Calculated properties

Crystal & System & Method & Remark & Result \\
\hline
T-phase (P42/nmc) ZrO$_{2}$ (100) film with 8 layers of metal ions and vacuum on both sides & indexed on a 3.6 × 3.6 × 5.2 Å cell, with 1 H2O taken up on each face per 37 Å² cell & r²SCAN+rVV10 & this method missed its lab check; it may have no barrier to the lower form; only metastable & surface energy (mean of both faces, relative to the crystal and free H2O at 0 K) 0.94 J/m2 \\
a free-standing (100) film of 8 cation layers cut from tetragonal (P42/nmc) HfO2 & indexed on a 3.6 × 3.6 × 5.2 Å cell, with 4 H2O taken up on each face per 37 Å² cell & LDA on r²SCAN+rVV10 geometries & the same calculation in r2SCAN+rVV10 missed its lab check; it may have no barrier to the lower form; only metastable & surface energy (mean of both faces, relative to the crystal and free H2O at 0 K) -0.94 J/m2 \\
free-standing (001)-cut slab of Pbca TiO$_{2}$ (brookite) containing 6 layers of metal atoms & indexed on a 9.2 × 5.4 × 5.1 Å cell, at +2% biaxial strain, bare & LDA on r²SCAN+rVV10 geometries & not checked against measurements & surface energy (mean of both faces, relative to the equally strained crystal) 1.22 J/m2; size of the vacuum-level shift from one face to the other 0.00 eV \\
a free-standing (010) film of 6 cation layers cut from polar orthorhombic (Pca21) Hf0.5Zr0.5O2 & polar axis c, Hf and Zr in alternate planes, in-plane lattice relaxed, with areas as cut, bare & HSE06 on r²SCAN+rVV10 geometries & not checked against measurements & surface energy (mean of both faces) 1.81 J/m2; E − E(bulk monoclinic P21/c) 566.1 meV per cation; ΔE$_{bulk}$ of the parent phase relative to the m-phase (P21/c) 66.5 meV per cation; size of the vacuum-level shift from one face to the other 0.00 eV \\